Within r2SCAN+rVV10//rev-vdW-DF2, the reaction TiCl4* + SiI3* → TiCl3* + SiClI3* on Si-terminated TiSi(210) (axes b < c < a) (remark: this method puts whole depositions too far uphill; an adsorbate has partly split) is found to have a reaction energy with each species adsorbed separately of 0.41 eV.
Within RPBE//r2SCAN+rVV10, the etch step (*O)3Si(OH) + HF(g) → (*O)2SiF(OH) + *OH (HF breaking the Si-O back bond) on a-SiO2 (1.4 free OH nm⁻²) (Si site with initial Si-O bond lengths of 1.62, 1.64, 1.64 and 1.66 Å, cleavage of the 1.64 Å bond, 1.45 nm² surface cell) (remark: not checked against measurements; one patch of a glass that a learned potential made; one site of one small amorphous model; the surface is metastable, as it has a lower form) is found to have an E(product) − E(separated reactants) of 0.30 eV and a reaction energy E_rxn of product formation at the best site located, referenced to infinitely separated reactants of -1.68 eV.
Si3H8(a) + I(a) → SiH3SiH2SiH2(a) + HI(a) on NbSi2(10-12) (Si-terminated) was studied in r2SCAN+rVV10//rev-vdW-DF2 (remark: not checked against measurements), where its reaction energy with each species adsorbed separately equals 1.06 eV.
Within HSE06-D3(BJ)//r2SCAN+rVV10, the reaction C5H7O2* + H* → Hacac at a full inhibitor layer of acetylacetone (enol) (bound by Hacac + OH* → C5H7O2* + H2O; 2.8 per nm²) on Cu2O(100) slab with 5.6 bridge-bonded OH per nm² (native Cu oxide model) (1.43 nm² supercell) (remark: r2SCAN+rVV10 missed its lab check on layers' densities and losses) is found to have a reaction energy with products adsorbed of 2.22 eV.